DFT results

HfGe4Bi5 (Pm) was studied in r²SCAN+rVV10, where its volume equals 27.8 Å³ per atom.
FeTa2Te6 (C2/m) was studied in r²SCAN+rVV10, where its energy of formation equals -0.25 eV per atom.
Within r²SCAN with spin-orbit coupling, Li2Hf2IrPtAlSn (R3m) is found to have a spin splitting at the valence edge in r2SCAN of 78 meV, a linear coefficient of the valence edge's spin splitting in r2SCAN of 0.30 eV Å, a share of Rashba's pattern in the valence edge's spins in r2SCAN of 8 %, a share of the valence edge's spins on one axis in r2SCAN of 77 % and an overall share of the valence edge's spins on one axis in r2SCAN of 47 %.
FeHfNS2 (P3m1) was studied in r²SCAN+rVV10, where its largest atomic moment equals 3.67 μB, its magnetisation equals 0.18 T and its size of the spin polarisation at Fermi level equals 75 %.
Within r²SCAN+U, NaMg5Ni2O8 (R-3m) (remark: the magnetic order is undecided) is found to have a net moment of 0.00 μB per atom.
Bi2Mn2O3Se2 (I4/mmm) was studied in r2SCAN, where its volume equals 17.1 Å³ per atom.
AlTiS3 (R3m) was studied in r²SCAN+rVV10, where its density equals 3.13 g/cm³, its energy above competing phases equals 28 meV/atom, its cohesive energy equals 5.01 eV/atom and its states at Fermi level equals 0.28 per eV per atom.
Within r2SCAN, Mg2MnH6 (Fm-3m) is found to have a volume of 7.6 Å³ per atom.